Task: estimate the r²SCAN with spin–orbit coupling result for orthorhombic Cr1 Ni1 Pd14 (Amm2, no. 38).
Answer: MAE density 0.040 MJ/m³ and anisotropy energy E_ani 0.029 meV per magnetic atom

Q: What does r²SCAN with spin–orbit coupling give for orthorhombic Co1 Ni5 V2 (Pbam, no. 55)?
A: The MAE density is 0.034 MJ/m³ and the anisotropy energy E_ani is 0.0062 meV per magnetic atom.

Q: What does r²SCAN with spin–orbit coupling give for orthorhombic Fe1 N3 Sr3 (Cmcm, no. 63)?
A: The MAE density is 0.20 MJ/m³ and the anisotropy energy E_ani is 0.16 meV per magnetic atom.

Task: estimate the r²SCAN with spin–orbit coupling result for tetragonal Ag1 Al2 Cr1 (P4/mmm, no. 123).
Answer: MAE density 0.25 MJ/m³ and anisotropy energy E_ani 0.092 meV per magnetic atom

Q: What does r²SCAN with spin–orbit coupling give for tetragonal As1 Cr1 Ni14 (P4/mmm, no. 123)?
A: The MAE density is 0.11 MJ/m³, the anisotropy energy E_ani is 0.0095 meV per magnetic atom and the anisotropy field is 0.88 T.

Task: estimate the r²SCAN with spin–orbit coupling result for hexagonal Ge6 Mn6 Nb1 (P6/mmm, no. 191).
Answer: MAE density -0.27 MJ/m³ and anisotropy energy E_ani -0.051 meV per magnetic atom

Task: estimate the r²SCAN with spin–orbit coupling result for V2CrB2 (P4/mbm).
Answer: MAE density -0.22 MJ/m³ and anisotropy energy E_ani -0.064 meV per magnetic atom

Task: estimate the r²SCAN with spin–orbit coupling result for monoclinic Ag2 Cr2 S6 Si1 (C2/m, no. 12).
Answer: MAE density 0.014 MJ/m³ and anisotropy energy E_ani 0.0098 meV per magnetic atom

Task: estimate the r²SCAN with spin–orbit coupling result for TiVSb (I4/mmm).
Answer: MAE density -0.0040 MJ/m³ and anisotropy energy E_ani -0.0013 meV per magnetic atom

Task: estimate the r²SCAN with spin–orbit coupling result for CrNi6Zn (P4/mmm).
Answer: MAE density -0.12 MJ/m³ and anisotropy energy E_ani -0.034 meV per magnetic atom

Task: estimate the r²SCAN with spin–orbit coupling result for monoclinic Br6 Mg1 Tl1 V1 (C2, no. 5).
Answer: MAE density 0.072 MJ/m³ and anisotropy energy E_ani 0.13 meV per magnetic atom

Q: What does r²SCAN with spin–orbit coupling give for rhombohedral Cr2 Se3 (R-3c, no. 167)?
A: The MAE density is -0.054 MJ/m³ and the anisotropy energy E_ani is -0.017 meV per magnetic atom.

Task: estimate the r²SCAN with spin–orbit coupling result for hexagonal Ga2 Mn1 Nb6 (P-62m, no. 189).
Answer: MAE density -0.15 MJ/m³ and anisotropy energy E_ani -0.14 meV per magnetic atom

Q: What does r²SCAN with spin–orbit coupling give for tetragonal Au1 La2 Mn1 N1 (P4/mmm, no. 123)?
A: The MAE density is 0.51 MJ/m³ and the anisotropy energy E_ani is 0.34 meV per magnetic atom.

Task: estimate the r²SCAN with spin–orbit coupling result for tetragonal Cr1 Mo1 Rh2 (I4/mmm, no. 139).
Answer: MAE density 2.52 MJ/m³ and anisotropy energy E_ani 0.88 meV per magnetic atom

Q: What does r²SCAN with spin–orbit coupling give for La2Co9Al (Cmmm)?
A: The MAE density is 0.0054 MJ/m³ and the anisotropy energy E_ani is 0.0007 meV per magnetic atom.